First-principles data

- 4-layer stack of InSe in AbbA BaaB AbbA BaaB stacking, sites lettered from the bottom, anions in capitals: rev-vdW-DF2 (remark: not checked against measurements) interlayer distance between the facing atomic planes of layers 1 and 2 from the bottom 3.075 Å, interlayer distance between the facing atomic planes of layers 2 and 3 from the bottom 3.069 Å, interlayer distance between the facing atomic planes of layers 3 and 4 from the bottom 3.075 Å